Calculated properties

Compound; Space group; System; Method; Density of states within about 0.2 eV of the Fermi level [states/eV per atom]
HgZnGaSb2; P2/m; at 4 GPa; PBE+D3(BJ); 0.394
rhombohedral GeGa2Te4; R-3m; +0.8% biaxial strain in the (0001) plane; r2SCAN+rVV10; 0.350